Computed values

With r²SCAN with a full core hole, we obtain for an O atom (neighbours Ga at 1.89 Å (which has 4 O), Ga at 1.90 Å (4 O), Ga at 1.97 Å (4 O); 3.83 Å from the defect) at an O vacancy (charge +2; the missing O was bonded to 2 In and 1 Ga; nearest metals In at 2.5 Å, Ga at 3.0 Å, In at 3.0 Å, Zn at 3.1 Å and In at 3.3 Å) in underdense amorphous InGaZnO4 of density 5.53 g/cm³ (1 eV broadening, energy scale calibrated to ZnO's measured peak) (remark: such values missed their lab check; a learned potential made the glass) a photon energy at which the O K-edge absorption cross section first reaches 0.25 Mb of 533.05 eV, an E_centroid (O K-edge XAS, 528–548 eV) of 538.47 eV, an O K-edge XANES peak energy (peak 1 of 2) of 535.1 eV and an E_peak (O K-edge XAS, 2nd of 2 peaks) of 540.3 eV.